First-principles data

We ran revPBE on cubic strontium difluoride (under 6 GPa pressure) and found that its theoretical band gap is 7.8 eV.